Simulation summary

When intermetallic TaWCo6 (space group P-6m2, hexagonal) is calculated with GGA-PBE, the density of states within about 0.2 eV of the Fermi level is 0.924 states/eV per atom.

We ran GGA-PBEsol on intermetallic Zr2PtCu (space group P4/mmm, tetragonal) and found that its density of states within about 0.2 eV of the Fermi level is 0.894 states/eV per atom and its mean Fermi velocity is 3.759 10⁵ m/s.

When Zr2OsCu (space group P4/mmm) (+1.6% uniaxial strain along [110], other dimensions held) is calculated with GGA-PBE (remark: doubtful: the differences between the cells may be largely numerical noise or rounding), the density of states within about 0.2 eV of the Fermi level is 0.820 states/eV per atom and the mean Fermi velocity is 3.205 10⁵ m/s.

When intermetallic ErZnPb (space group F-43m, cubic) is calculated with DFT-LDA (remark: not the ground state), the density of states within about 0.2 eV of the Fermi level is 5.377 states/eV per atom, the mean Fermi velocity is 0.365 10⁵ m/s, the spin polarisation near the Fermi level is -95.95 % and the largest spin moment on one atom is 2.291 μB.

We ran DFT-LDA on VAl2 (space group P6/mmm) and found that its density of states within about 0.2 eV of the Fermi level is 0.888 states/eV per atom and its mean Fermi velocity is 2.513 10⁵ m/s.

We ran r²SCAN+rVV10 on Cs2CoAsI (space group Ima2, orthorhombic) and found that its density of states within about 0.2 eV of the Fermi level is 0.556 states/eV per atom.

When intermetallic TaWCo3Cu (space group R3m, rhombohedral) (+0.5% biaxial strain in the (0001) plane) is calculated with r2SCAN meta-GGA, the density of states within about 0.2 eV of the Fermi level is 1.242 states/eV per atom.

When FeCoPtNi (space group Pmmm) (+1.8% shear strain between [001] and [010]) is calculated with revPBE, the density of states within about 0.2 eV of the Fermi level is 0.747 states/eV per atom, the spin polarisation near the Fermi level is -56.96 %, the largest spin moment on one atom is 3.015 μB, the energy relative to the unstrained cell is 1.544 meV/atom and the shear stress is 2.058 GPa.

We ran GGA-PBEsol on HfTi2N3 (hafnium titanium nitride) (space group P-3m1, trigonal) (-1.5% uniaxial strain along [0001]) and found that its density of states within about 0.2 eV of the Fermi level is 0.345 states/eV per atom, its energy relative to the unstrained cell is 2.730 meV/atom and its uniaxial stress, positive in tension is -5.782 GPa.

We ran MS2 on LiZr2S4 (space group C2/m) (-1.2% biaxial strain in the (100) plane) and found that its density of states within about 0.2 eV of the Fermi level is 0.318 states/eV per atom.

We ran r2SCAN meta-GGA on α-Sr2VO4 (space group I4/mmm) and found that its density of states within about 0.2 eV of the Fermi level is 0.285 states/eV per atom, its spin polarisation near the Fermi level is 94.70 % and its largest spin moment on one atom is 0.784 μB.

When rock-salt GeC (space group Fm-3m, cubic) is calculated with GFN1-xTB (tight binding), the density of states within about 0.2 eV of the Fermi level is 0.468 states/eV per atom and the mean Fermi velocity is 5.405 10⁵ m/s.

When Ru2N (ruthenium nitride) (space group R-3m, rhombohedral) (+5.4% shear strain between [0001] and [1-100]) is calculated with GGA-PBE, the density of states within about 0.2 eV of the Fermi level is 1.083 states/eV per atom, the mean Fermi velocity is 4.195 10⁵ m/s, the energy relative to the unstrained cell is 3.885 meV/atom and the shear stress is 1.978 GPa.

We ran GGA-PBE on LaPd2Ge2 (lanthanum palladium germanide) (space group I4/mmm, tetragonal) and found that its density of states within about 0.2 eV of the Fermi level is 0.547 states/eV per atom.

We ran r²SCAN+rVV10 on PtPd2Ni3Si3 (space group Pm) (+2% biaxial strain in the (001) plane) and found that its density of states within about 0.2 eV of the Fermi level is 0.238 states/eV per atom.

We ran GGA-PBEsol on hcp Rh (space group P63/mmc) (+2.4% uniaxial strain along [11-20]) and found that its density of states within about 0.2 eV of the Fermi level is 1.772 states/eV per atom, its energy relative to the unstrained cell is 8.727 meV/atom and its uniaxial stress, positive in tension is 8.154 GPa.